Computed values

Q: What does PET-OMAD-S (machine-learned potential) give for a neutral Sc-on-Ag antisite defect (next to 5 Ag, 3 Sc and 2 Y) in YScAg₄ (space group Cmmm) (pure-element reservoirs, 36-atom supercell)?
A: The defect formation enthalpy ΔHf is 1.1 eV.

Q: What does r2SCAN give for a neutral Sn vacancy in K2H6SnO6 (space group R-3) (60-atom cell, from the pure elements)?
A: The defect formation enthalpy ΔHf is 9.0 eV.

Q: What does r2SCAN+D3(BJ) give for a neutral Te-on-S antisite defect (site 2 of 2) in Mo₃S₃SeTe₂ (space group Cm) (pure-element reservoirs, 36-atom supercell)?
A: The defect formation enthalpy ΔHf is 1.4 eV.

Q: What does r2SCAN+rVV10 give for a neutral K vacancy (6-fold site) in K4CdCl6 (space group R-3c) (44-atom cell, from the pure elements)?
A: The defect formation enthalpy ΔHf is 5.6 eV.

Q: What does PBEsol+D3(BJ) give for a neutral Se vacancy (site 4 of 6) in MgZnSe2 (space group P3m1) (36-atom cell, from the pure elements) (remark: doubtful: it includes the strain energy of another functional's geometry)?
A: The defect formation enthalpy ΔHf is 3.9 eV.

Task: estimate the rev-vdW-DF2 result for neutral interstitial Y in LaYPS (space group R3m) (pure-element reservoirs, 52-atom supercell) (remark: doubtful: it includes the strain energy of another functional's geometry).
Answer: defect formation enthalpy ΔHf 4.3 eV

Task: estimate the r2SCAN result for a neutral Al-on-As antisite defect (next to 6 In) in In₃AlAs₄ (space group R-3m) (pure-element reservoirs, 32-atom supercell) (remark: doubtful).
Answer: defect formation enthalpy ΔHf 1.0 eV

Q: What does r2SCAN+D3(BJ) give for the neutral Ti vacancy (site 3 of 3) in SrTi₂O₅ (space group C2) (pure-element reservoirs, 48-atom supercell) (remark: doubtful: it includes the strain energy of another functional's geometry)?
A: The defect formation enthalpy ΔHf is 14.8 eV.